First-principles data

Task: estimate the PW91 result for orthorhombic Ru$_4$Rh$_2$CoNiAl$_8$ (space group Cmmm) (remark: doubtful: it includes the strain energy of another functional's geometry).
Answer: ΔE$_{mix}$ vs. Cmmm Ru$_2$RhNiAl$_4$ and Cmmm Ru$_2$RhCoAl$_4$ 0.911 meV per atom